Calculated properties

1. H₆NiPb [R-3m]: optB88-vdW E_form 0.1 eV per atom